Crystal  Space group  Case  Method  Result
AsCuSe2  Pnma  nanosheet, 2-layer slab  r2SCAN+D3(BJ)  mean distance to the nearest neighbour 2.358 Å; height between the outermost atoms 12.60 Å; mean spacing of the layers 7.395 Å
In6Ti5  Immm  (001) surface plane, t_film = 6.6 Å  r²SCAN  mean distance to the nearest neighbour 2.857 Å; distance between the film's outermost nuclei 5.183 Å; shortest distance between two atoms 2.813 Å
Br6HfLi2  P-31m  nanosheet, 2-layer slab  HSE06+D3  mean distance to the nearest neighbour 2.629 Å; height between the outermost atoms 9.490 Å; mean spacing of the layers 6.475 Å
Ba3Ge4Pd2  -  thin (110)-oriented layer, around 8 Å in thickness, indices relative to the ordered structure's axes, outermost Pd exchanged for Ni  PBEsol  mean distance to the nearest neighbour 2.614 Å; height between the outermost atoms 6.564 Å; distance from a replaced site to the nearest atom of the rest of the film 2.287 Å
Ge2NiSr2  C2/m  (010) surface plane, t_film = 8.6 Å  r²SCAN  mean distance to the nearest neighbour 2.650 Å; distance between the film's outermost nuclei 6.764 Å; shortest distance between two atoms 2.267 Å
Ag2AuGaLa4  R-3m  (10-10) surface plane, t_film = 7.6 Å  r²SCAN  mean distance to the nearest neighbour 3.106 Å; distance between the film's outermost nuclei 6.166 Å; shortest distance between two atoms 3.016 Å
HfTiTe4  P2/m  sheet, 2 layers  r2SCAN+D3(BJ)  mean distance to the nearest neighbour 2.803 Å; height between the outermost atoms 10.20 Å; mean spacing of the layers 6.704 Å
Y2CuGa  -  (110) film, about 7 Å thick, with Al for the outermost Ga  PBEsol  mean distance to the nearest neighbour 2.932 Å; height between the outermost atoms 5.306 Å; distance from a replaced site to the nearest atom of the rest of the film 3.035 Å
alpha-cuprous aluminum tetrabromide  -  (101) surface plane, t_film = 15.0 Å  HSE06  mean distance to the nearest neighbour 2.332 Å; distance between the film's outermost nuclei 13.98 Å; shortest distance between two atoms 2.252 Å
PuCl3  P63/m  (0001) surface, 6.2 Å film  PBEsol  mean distance to the nearest neighbour 2.698 Å; distance between the film's outermost nuclei 4.509 Å; shortest distance between two atoms 2.654 Å
AgCl5K4  I4  (100) surface plane, t_film = 4.8 Å  HSE06  mean distance to the nearest neighbour 2.849 Å; distance between the film's outermost nuclei 4.596 Å; shortest distance between two atoms 2.563 Å
Li3LaAs2  -  (10-10) film, about 11 Å thick, with Cu for the outermost Li  PBEsol  mean distance to the nearest neighbour 2.521 Å; height between the outermost atoms 9.741 Å; distance from a replaced site to the nearest atom of the rest of the film 2.263 Å